Calculated properties

SiO₂(101) surface in the α-cristobalite phase with a silanol number of 4.9 OH/nm² (single silanols), etch step (*NH)(*O)2SiF + H2O(g) → (*NH)(*O)SiF(OH) + *OH (H2O breaking the Si-O back bond; NH in place of one of the site's O neighbours), 1.63 nm² cell; r2SCAN+rVV10; vibrational zero-point correction to ΔE‡ with respect to the pre-reaction adsorption complex: -0.07 eV; ZPE correction to the transition-state energy relative to the separated reactants: 0.02 eV; zero-point vibrational energy (ZPVE) correction to the pre-reaction adsorption energy: 0.1 eV; ZPE(product) − ZPE(separated reactants): 0.09 eV
Si(001)-2x1:Cl, reaction PH3(g) + Cl* → PH2* + HCl(g) (exchange with a surface group; the two bonds swap partners) at a surface Si atom, 2.36 nm² cell; r2SCAN+rVV10; ΔE_ZPE of the intrinsic activation barrier (adsorbed state → TS): -0.05 eV; zero-point energy correction to the transition-state energy relative to the separated reactants: -0.03 eV; zero-point vibrational energy (ZPVE) correction to the adsorption energy of the reactant before it reacts: 0.03 eV; change in the reaction energy on including ZPE, for separated reactants going to separated products: -0.01 eV